Simulation summary

## the transition state for diffusion of Si into the Rh(111) surface, 1.8 Si atoms/nm², between its most stable site on the surface and that 2.15 to 4.3 Å deep
rev-vdW-DF2 results
remark: the saddle leads to a state with a displaced host atom
wavenumber ν̃ of the lower of two localised Si modes across the path in a static lattice: 229 cm⁻¹
wavenumber ν̃ of the higher of two localised Si modes across the path in a static lattice: 438 cm⁻¹